Simulation summary

Compound  Symmetry  Theory  Remark  Result
Cu4Sb  I4/m  DFT-LDA  -  electronic density of states near the Fermi level (within about 0.2 eV) 0.281 states/eV per atom
Sn<sub>5</sub>C<sub>3</sub>Si<sub>2</sub>  #8  PET-MAD-S 1.6 (machine-learned potential)  without LO-TO splitting  ω<sub>max</sub>(Γ) 854 cm⁻¹